DFT results

formula & case & theory & remark & ν̃_harm [cm⁻¹] \\
\hline
hydroxylated (101) face of α-cristobalite SiO$_2$ with 4.9 OH nm⁻² present as single silanols & band of the O-H stretch of hydrogen-bonded OH bonded to Si (the lower in wavenumber of 2 such; one mode per cell) at the reacting site after the step O-Ru(C5H5)(CO)2* + H2O → O-Ru(OH)(CO)2* + CpH (earlier: RuCpEt(CO)2 binds at O-H and loses Et as C2H6), lateral cell size 1.6 nm² & rev-vdW-DF2 & such values missed their lab check in r2SCAN+rVV10; the product may have lower forms & 2635 \\